Simulation summary

We ran LAK on r2SCAN geometries on a Ga atom (bonded to 4 O; 3.34 Å from the defect) at an O vacancy holding two H (charge 0; as two H on metals; the missing O was bonded to 1 Ga and 2 Zn; nearest metals Zn at 1.5 Å, Zn at 2.7 Å, Zn at 2.8 Å, Zn at 3.5 Å and Ga at 3.5 Å) in InGaZnO4 in the amorphous phase (remark: such values missed their lab check; a learned potential made the glass; the structure isn't a minimum in HSE06; includes a lasting rearrangement of the glass) and found that its quadrupole interaction constant C_Q of the ⁷¹Ga nucleus is 6.2 MHz.